Q: What does vdW-DF2 give for Cu₂CaSrCl₈ in I422?
A: The density of states within about 0.4 eV of the Fermi level is 0.204 states/eV per atom, the spin polarisation near the Fermi level is -0.15 % and the largest spin moment on one atom is 0.477 μB.

Q: What does TM give for NiAs-type titanium monosulfide?
A: The density of states within about 0.4 eV of the Fermi level is 0.607 states/eV per atom.

Q: What does AM05 give for a neutral niobium vacancy in GaCr₄Nb in F4̄3m (supercell size: 24 atoms)?
A: The density of states within about 0.4 eV of the Fermi level is 0.875 states/eV per atom.

Task: estimate the r2SCAN result for CrZr₃O in Cmcm.
Answer: density of states within about 0.4 eV of the Fermi level 0.845 states/eV per atom, shear modulus (Hill average) 76.26 GPa, Young's modulus (Hill average) 196.5 GPa, Poisson's ratio (Hill average) 0.288, longitudinal speed of sound in a polycrystal 6.088 km/s and transverse speed of sound in a polycrystal 3.321 km/s

Task: estimate the optB88-vdW result for tin replacing magnesium in Zr₄Mg₃ in P6₃/m (1 in every 12 substituted).
Answer: density of states within about 0.4 eV of the Fermi level 0.866 states/eV per atom

Q: What does PBEsol give for bismuth replacing scandium (next to 3 Ge, 10 Sc and 2 Te) in Sc₁₀Ge₃Te₃ in P6̄2m (1 in every 20 substituted)?
A: The density of states within about 0.4 eV of the Fermi level is 0.800 states/eV per atom.

Q: What does AM05 give for a neutral Ga-on-Y antisite in YZn6Ga2 in P4/mmm (36-atom cell)?
A: The density of states within about 0.4 eV of the Fermi level is 0.269 states/eV per atom.

Q: What does HSE06 give for In₃Mg₄ in P6₃/m?
A: The density of states within about 0.4 eV of the Fermi level is 0.359 states/eV per atom.

Task: estimate the HSE06 result for Sc₄Sb₃Se in Pmm2.
Answer: density of states within about 0.4 eV of the Fermi level 0.311 states/eV per atom

Task: estimate the PBEsol result for Pb₇SnIr₂ in Cm.
Answer: density of states within about 0.4 eV of the Fermi level 0.463 states/eV per atom and energy of mixing from IrSn4 and IrPb4 in the P4/nbm structure 3.223 meV/atom

Task: estimate the r2SCAN result for Ag5Cu in P4/mmm.
Answer: density of states within about 0.4 eV of the Fermi level 0.262 states/eV per atom

Task: estimate the PBEsol result for Pt₅MnAs in P4/mmm.
Answer: density of states within about 0.4 eV of the Fermi level 0.490 states/eV per atom, spin polarisation near the Fermi level 36.27 %, largest spin moment on one atom 3.832 μB and orbital moment of the most magnetic element 0.024 μB